Simulation summary

r²SCAN+rVV10 run on isolated Ir adatom on Mo(110) under 1.5% biaxial compressive strain finished: nearest-neighbor Mo distance at the lowest-energy site = 2.42 Å, adatom height at the lowest-energy site, relative to the outermost atom of the clean surface = 1.83 Å, net Bader charge at the lowest-energy adsorption site = -0.85 e, magnitude of the Hirshfeld atomic spin population N↑ − N↓ of the adatom at the minimum-energy site = 0.00 μB